* YZr3N4 [Pm-3m, #221]: DFT (r2SCAN) formation energy from the elements -1.9 eV per atom
* Te2Se3Br [P-1, #2]: r2SCAN+rVV10 formation energy from the elements -0.1 eV per atom
* PmTiO3Cl [C2/m, #12]: hybrid DFT (HSE06) formation energy from the elements -3.2 eV per atom
* Zr2Nb2C3 [C2/m]: DFT (r2SCAN) formation energy from the elements -0.8 eV per atom